Neutral antisite W on the vanadium sublattice in V6WGe (vanadium tungsten germanide) (Pm-3, #200) (32-atom host supercell, chemical potentials taken from the elemental phases) was studied in DFT-r2SCAN, where its E_form equals 0.34 eV.

Within DFT-r2SCAN, the neutral Pt vacancy (next to 6 Mg, 2 Mn and 4 Pt) in Mg-Mn-Pt compound Mg5MnPt6 (Immm, #71) (24-atom host supercell, chemical potentials taken from the elemental phases) is found to have an E_form of 2.13 eV.

Neutral antisite Au on the Rh sublattice in Y-Rh-Au compound YRhAu2 (I4/mmm, #139) (36-atom host supercell, chemical potentials taken from the elemental phases) was studied in DFT-r2SCAN, where its E_form equals -0.36 eV.

The neutral Mg vacancy (next to 10 Mg and 2 Zn) in Mg-Zn-Ga compound Mg14ZnGa (P-6m2, #187) (48-atom host supercell, chemical potentials taken from the elemental phases) was studied in PET-OMAD-S (machine-learned potential), where its E_form equals 0.73 eV.

Within DFT-PBEsol, neutral antisite Rh on the Ga sublattice (site 1 of 3) in Hf-Rh-Ga compound HfRh4Ga3 (P4/mmm, #123) (32-atom host supercell, chemical potentials taken from the elemental phases) is found to have an E_form of 2.14 eV.

A neutral W-on-Pd antisite in WPd12 (Im-3) (26-atom cell, W-rich) was studied in MACE-MPA-0 (machine-learned potential), where its E_form equals 0.00 eV.

Within DFT-HSE06, the neutral Si vacancy (5-fold site) in La2Ir4GaSi3 (lanthanum iridium gallium silicide) (P-4m2, #115) (30-atom host supercell, chemical potentials taken from the elemental phases) (remark: doubtful: it includes the strain energy of another functional's geometry) is found to have an E_form of 3.59 eV.

Neutral interstitial H in Ti3Hf2C2N3 (R-3m, #166) (40-atom host supercell, chemical potentials taken from the elemental phases) was studied in DFT-PBEsol, where its E_form equals 1.37 eV.

Within DFT (LDA), a neutral Pd-on-Cu antisite (next to 6 Cu and 8 Pd) in Pd6Cu5Ge (Immm) (24-atom cell, from the pure elements) (remark: doubtful: it includes the strain energy of another functional's geometry) is found to have an E_form of 0.15 eV.

Within DFT-PBEsol, the neutral Zr vacancy (site 1 of 3) in HfZr5C5 (hafnium zirconium carbide) (P-1, #2) (33-atom host supercell, chemical potentials taken from the elemental phases) is found to have an E_form of 5.78 eV.

Within DFT-PBEsol, the neutral Ti vacancy in Y2TiNbSi2 (yttrium titanium niobium silicide) (P-4m2, #115) (24-atom host supercell, chemical potentials taken from the elemental phases) is found to have an E_form of 3.07 eV.

A neutral Sn vacancy (site 1 of 2) in PbCdSn2Se4 (Pm) (32-atom cell, from the pure elements) was studied in DFT-r2SCAN (remark: doubtful: it includes the strain energy of another functional's geometry), where its E_form equals 0.33 eV.

A neutral Pd vacancy in Pd2Au (I4/mmm) (27-atom cell, Pd-rich) was studied in MS-PBEl (remark: doubtful: it includes the strain energy of another functional's geometry), where its E_form equals 1.28 eV.

Within rMS-RPBEl, neutral antisite Ni on the Sc sublattice in Sc-Ir-Ni-In compound ScIrNiIn (F-43m, #216) (32-atom host supercell, chemical potentials taken from the elemental phases) (remark: doubtful: it includes the strain energy of another functional's geometry) is found to have an E_form of 2.24 eV.

Within DFT-HSE06, a neutral Li interstitial in YCuSe2 (P21/c) (32-atom cell, from the pure elements) (remark: doubtful: it includes the strain energy of another functional's geometry) is found to have an E_form of 0.41 eV.

Within DFT-PBEsol, the neutral Sn vacancy (next to 4 Sn) in ordered Sn0.3Ge0.7 (I-4m2, #119) (supercell of 30 atoms, under germanium-rich conditions) is found to have an E_form of 0.42 eV.